First-principles data

According to r²SCAN, Mo₄RhB₄ in Amm2, #38 has a mean atomic volume of 10.8 A^3/atom. According to DFT-LDA, Fe₂Be₁₇ in R3̄m, #166 (compare: mixture) has a DFT-LDA atomic volume of 7.70 A^3/atom, an energy of formation ΔEf (DFT-LDA) of -0.110 eV atom⁻¹ and a LDA max. site moment of 0.00 μB. According to r²SCAN, PdB in P21/m has a calculated energy band gap of 0.00 eV. At the r²SCAN level, Mo₉Ge in P1̄, #2 shows a formation energy from the elements of 0.01 eV atom⁻¹. According to r²SCAN, Li₂Fe₃Si₃ in P4/nmm, #129 has a mean atomic volume of 13.8 A^3/atom. At the r²SCAN level, Ru34AlO2 in R-3m shows a formation energy from the elements of -0.23 eV atom⁻¹. At the r²SCAN level, MgBe₈P₆ in P2/c, #13 shows a density of 2.30 g cm⁻³, an E_compound − E_competing phases of 12 meV atom⁻¹ and a cohesive energy per atom of 3.90 eV atom⁻¹. At the r²SCAN level, In4B in P2/m shows a magnetization M of 0.00 Bohr magnetons per atom. According to r²SCAN, MgHfAl in Pmmn, #59 has a density of 6.54 g cm⁻³, an E_compound − E_competing phases of 144 meV atom⁻¹, a cohesive energy per atom of 4.06 eV atom⁻¹ and a Fermi-level density of states of 0.45 per eV per atom. According to r²SCAN+U, Mg₄CoFe₁₀O₂₀ in I4₁/a, #88 has a density of 4.53 g cm⁻³ and an E_compound − E_competing phases of 37 meV atom⁻¹. According to r²SCAN, Ca₃MoO₅ in P1̄, #2 has a formation energy from the elements of -2.82 eV atom⁻¹. According to r²SCAN, FeScGaAlN₄ in Cm, #8 has a density of 4.76 g cm⁻³, an E_compound − E_competing phases of 36 meV atom⁻¹, a cohesive energy per atom of 5.40 eV atom⁻¹ and a Fermi-level density of states of 0.06 per eV per atom.